Compound	System	Functional	Result
the first intermediate in the aqueous cleavage of the Sc-O bond of Sc(OH)2(H2O)-OSc(OH)2(H2O) (a cluster model of Sc2O3) by HF2⁻	3 further explicit waters, etchant at 1 mol/L, a path on which the metal first binds the new group; at this point: with the bond whole and a new group other than water on the metal	ωB97M-V/SMD//B3LYP-D4	Sc–O(leaving group) Wiberg bond index 0.37; IAO partial charge of the central Sc 1.36 e; IAO charge on the leaving O -0.86 e; Sc-F Wiberg bond order (new bond) 0.60
third intermediate in the aqueous cleavage of the Sc-O bond of Sc(OH)2(H2O)-OSc(OH)2(H2O) (a cluster model of Sc2O3) by HF2⁻	3 further explicit waters, etchant at 1 mol/L, a path on which the metal first binds the new group; at this point: with the bond whole and a new group other than water on the metal	ωB97M-V/SMD//B3LYP-D4	Sc–O(leaving group) Wiberg bond index 0.22; IAO partial charge of the central Sc 1.41 e; IAO charge on the leaving O -0.71 e
second TS of aqueous Sc–O bond scission by the HF/H<sub>3</sub>O⁺ pair in Sc(OH)F(H<sub>2</sub>O)-OSc(OH)<sub>2</sub>(H<sub>2</sub>O) (a molecular model of Sc<sub>2</sub>O<sub>3</sub>)	3 further explicit waters, etchant at 1 mol/L, its parts already together, a path on which the metal first binds the new group; at this point: Sc-O breaks	ωB97M-V/SMD//B3LYP-D4	Sc–O(leaving group) Wiberg bond index 0.06; IAO partial charge of the central Sc 1.49 e; IAO charge on the leaving O -0.83 e
TS2 for Sc–O bond cleavage in Sc(OH)F(H<sub>2</sub>O)-OSc(OH)<sub>2</sub>(H<sub>2</sub>O) (Sc<sub>2</sub>O<sub>3</sub> cluster model) by aqueous HF<sub>2</sub>⁻	3 further explicit waters, etchant at 1 mol/L, a path on which the metal first binds the new group; at this point: Sc-F forms	ωB97M-V/SMD//B3LYP-D4	Sc–O(leaving group) Wiberg bond index 0.41; IAO partial charge of the central Sc 1.43 e; IAO charge on the leaving O -0.85 e; Sc-F WBO (bond being formed) 0.07
first activated complex formed as HF splits the scandium–oxygen bond of Sc(OH)F(H<sub>2</sub>O)-OSc(OH)<sub>2</sub>(H<sub>2</sub>O) (a cluster mimicking Sc<sub>2</sub>O<sub>3</sub>) in aqueous solution	3 further explicit waters, etchant at 1 mol/L, a path on which the metal first binds the new group; at this point: Sc-F forms	ωB97M-V/SMD//B3LYP-D4	Sc–O(leaving group) Wiberg bond index 0.48; IAO partial charge of the central Sc 1.46 e; IAO charge on the leaving O -0.82 e; Sc-F WBO (bond being formed) 0.12
TS2 (Sc(OH)F(H<sub>2</sub>O)-OSc(OH)<sub>2</sub>(H<sub>2</sub>O) + HCl, Sc–O cleavage, Sc<sub>2</sub>O<sub>3</sub> cluster model, aq.)	3 further explicit waters, etchant at 1 mol/L, its parts already together, a path on which the metal first binds the new group; at this point: 2 H transfers	ωB97M-V/SMD//B3LYP-D4	Sc–O(leaving group) Wiberg bond index 0.20; IAO partial charge of the central Sc 1.33 e; IAO charge on the leaving O -0.72 e